Calculations on Pb2YRuO6 in C2/m with DFT (r2SCAN) yield a net magnetic moment of 0.00 μB per atom.

Calculations on CaCdGe in P-62m with r2SCAN+rVV10 yield a net magnetic moment of 0.00 μB per atom.

With DFT (r2SCAN), we obtain for As2CaU in R-3m a net magnetic moment of 0.00 μB per atom.

Calculations on Br5Cs6F7V2 in P4mm with r2SCAN+U yield a net magnetic moment of 0.00 μB per atom.

Calculations on Cl3CrK in Pnma with DFT (r2SCAN) yield a net magnetic moment of 0.80 μB per atom.

Calculations on AlMgPd4Ti4 in P4/mmm with DFT (r2SCAN) yield a net magnetic moment of 0.00 μB per atom.

Calculations on As2Mn3Na4Se2 in Cmm2 with DFT (r2SCAN) (remark: the magnetic order is undecided) yield a net magnetic moment of 0.45 μB per atom.

Calculations on La2MgNiO6 in P21/c with DFT (PBE) yield a net magnetic moment of 0.00 μB per atom.

With DFT (r2SCAN), we obtain for CRe2Si2Y in P4/mmm a net magnetic moment of 0.00 μB per atom.

Calculations on Au2BiCs5 in Cm with DFT (PBE) yield a net magnetic moment of 0.00 μB per atom.

With DFT (r2SCAN), we obtain for BiCs3 in Pm-3m a net magnetic moment of 0.00 μB per atom.

Calculations on V2Pt in P4/nmm with DFT (PBE) yield a net magnetic moment of 0.00 μB per atom.

Calculations on N3Ta3Zr in P63mc with DFT (r2SCAN) yield a net magnetic moment of 0.00 μB per atom.

With DFT (PBE), we obtain for Li2AgSn in F-43m a net magnetic moment of 0.00 μB per atom.

With DFT (r2SCAN), we obtain for L12 Cu3Pd in Pm-3m a net magnetic moment of 0.00 μB per atom.

With r2SCAN+U, we obtain for Ba2FeWO6 in P4mm a net magnetic moment of 0.00 μB per atom.

Calculations on Th2N2Te in I4/mmm with r2SCAN+rVV10 yield a net magnetic moment of 0.00 μB per atom.

Calculations on La2PtSi3 in Fddd with DFT (r2SCAN) yield a net magnetic moment of 0.00 μB per atom.

Calculations on Cl2F2Ge in P-43m with r2SCAN+D4 yield a net magnetic moment of 0.00 μB per atom.

Calculations on FeGeRhRu in F-43m with DFT (r2SCAN) yield a net magnetic moment of 1.16 μB per atom.

With DFT (r2SCAN), we obtain for KO3Sb in Fd-3m a net magnetic moment of 0.00 μB per atom.

With DFT (PBE), we obtain for B8BaNd in Cmmm (remark: 4f moments left out) a net magnetic moment of 0.00 μB per atom.

Calculations on HoYO2Br2 in P4/n with r2SCAN+rVV10 (remark: 4f moments left out) yield a net magnetic moment of 0.00 μB per atom.

Calculations on Sr2CuSbO6 in P-1 with DFT (r2SCAN) yield a net magnetic moment of 0.00 μB per atom.

With DFT (r2SCAN), we obtain for Au2Rb in P6/mmm a net magnetic moment of 0.00 μB per atom.

Calculations on CuLu2PS2 in C2/m with DFT (r2SCAN) yield a net magnetic moment of 0.00 μB per atom.

With DFT (r2SCAN), we obtain for Ta2Be2C3 in R-3m a net magnetic moment of 0.00 μB per atom.

Calculations on Mo2O4Sr in P21/m with DFT (r2SCAN) yield a net magnetic moment of 0.00 μB per atom.

With r2SCAN+rVV10, we obtain for F4TiTl in C2/c (remark: the magnetic order is undecided) a net magnetic moment of 0.17 μB per atom.

Calculations on F6Hg2LiTi in C2 with r2SCAN+U yield a net magnetic moment of 0.00 μB per atom.

With DFT (r2SCAN), we obtain for OsIrB2 in P-6m2 a net magnetic moment of 0.00 μB per atom.

Calculations on NaMn3O6 in Cmmm with DFT (r2SCAN) yield a net magnetic moment of 0.00 μB per atom.